First-principles data

Crystal; Case; Functional; Wiberg bond order from Zn to the ligand's phosphoryl O; Smallest Wiberg bond order among the Zn–OH2 bonds; WBI_max(Zn–OH₂)
[Zn(C₂H₄O₇P₂)(H₂O)₃]²⁻ dianion in the aqueous phase; "distorted trigonal bipyramidal, singlet, ligand bound by 2 phosphoryl O, protonated at alcohol O; ligand, in any protonation state: 1-hydroxyethane-1,1-diphosphonate"; ωB97M-V/SMD//B3LYP-D4 with no outer waters; 0.16; 0.11; 0.13